* In-Ga-Zn oxide (amorphous, 1:1:4 metal atomic ratio), O atom (bonded to 4 Zn at 1.92 to 2.07 Å), undefected host, quenched structure no. 4: r2SCAN (remark: such values missed their lab check; a learned potential made the glass) ¹⁷O quadrupole coupling constant (C_Q) 1.23 MHz, EFG asymmetry parameter η 0.28
* amorphous In-Ga mixed oxide with a molar In-to-Ga ratio of 1:1, O atom (bonded to 2 In and 1 Ga; 3.73 Å from the defect) at interstitial H (charge -1; as a hydroxyl; nearest metals Ga at 2.5 Å, In at 2.6 Å, In at 2.8 Å, In at 2.9 Å and In at 3.0 Å): LAK on r2SCAN geometries (remark: such values missed their lab check; a learned potential made the glass; metals trap two of the electrons, and in HSE06 such forms are almost never as stable as charge +1; includes a lasting rearrangement of the glass) ¹⁷O quadrupole coupling constant (C_Q) 4.75 MHz
* InGaZnO<sub>4</sub> with an amorphous structure, O atom (bonded to 1 In, 2 Ga and 1 Zn; 3.63 Å from the defect) at interstitial H (charge -1; as a hydroxyl; nearest metals Ga at 2.5 Å, Ga at 2.7 Å, In at 2.8 Å, Ga at 3.2 Å and Zn at 3.2 Å): r2SCAN (remark: such values missed their lab check; a learned potential made the glass; it may ionize in a larger cell; metals trap two of the electrons, and in HSE06 such forms are almost never as stable as charge +1; includes a lasting rearrangement of the glass) ¹⁷O quadrupole coupling constant (C_Q) -2.35 MHz, EFG asymmetry parameter η 0.26
* amorphous In-Ga-Zn oxide (In:Ga:Zn = 1:1:2), O atom (bonded to 1 In, 1 Ga and 2 Zn; 2.44 Å from the defect) at an O vacancy (charge +2; the missing O was bonded to 1 In, 1 Ga and 2 Zn; nearest metals Zn at 2.4 Å, In at 2.4 Å, Zn at 2.6 Å, Ga at 2.8 Å and Ga at 3.6 Å): r2SCAN (remark: such values missed their lab check; a learned potential made the glass; includes a lasting rearrangement of the glass; the sign means little, as η is near 1) ¹⁷O quadrupole coupling constant (C_Q) -1.94 MHz, EFG asymmetry parameter η 0.92
* amorphous In-Ga-Zn oxide (In:Ga:Zn = 1:3:6), O atom (bonded to 1 Ga and 2 Zn; to 2 Ga and 1 Zn without the defect; 3.68 Å from the defect) at interstitial H (charge +1; as a hydroxyl; nearest metals Ga at 2.4 Å, Zn at 2.4 Å, Zn at 2.6 Å, Ga at 3.2 Å and Zn at 3.4 Å): HSE06 on r2SCAN geometries (remark: such values missed their lab check; a learned potential made the glass) ¹⁷O quadrupole coupling constant (C_Q) -3.06 MHz
* In<sub>2</sub>O<sub>3</sub> with an amorphous structure, O atom (bonded to 4 In; 2.83 Å from the defect) at interstitial H (charge +1; as a hydroxyl; nearest metals In at 2.6 Å, In at 2.6 Å, In at 2.7 Å, In at 3.1 Å and In at 3.3 Å): r2SCAN (remark: such values missed their lab check; a learned potential made the glass) ¹⁷O quadrupole coupling constant (C_Q) -2.89 MHz, EFG asymmetry parameter η 0.15
* In-Ga-Zn oxide (amorphous, 4:1:1 metal atomic ratio), O atom (of a hydroxyl; neighbours In at 2.12 Å (which has 6 O), In at 2.20 Å (6 O), In at 2.38 Å (6 O); H at 0.984 Å; 0.98 Å from the defect) at interstitial H (charge +1; as a hydroxyl; nearest metals In at 2.7 Å, In at 2.7 Å, In at 2.8 Å, In at 3.0 Å and In at 3.1 Å): HSE06 on r2SCAN geometries (remark: such values missed their lab check; a learned potential made the glass; the structure isn't a minimum in HSE06; includes a lasting rearrangement of the glass) ¹⁷O quadrupole coupling constant (C_Q) -5.55 MHz, EFG asymmetry parameter η 0.21
* amorphous In-Ga mixed oxide with a molar In-to-Ga ratio of 1:5, O atom (bonded to 1 In and 2 Ga; 2.65 Å from the defect) at interstitial H (charge -1; as a hydroxyl; nearest metals Ga at 2.5 Å, In at 2.6 Å, Ga at 2.7 Å, Ga at 3.0 Å and Ga at 3.1 Å): LAK on r2SCAN geometries (remark: such values missed their lab check; a learned potential made the glass; metals trap two of the electrons, and in HSE06 such forms are almost never as stable as charge +1) ¹⁷O quadrupole coupling constant (C_Q) 5.63 MHz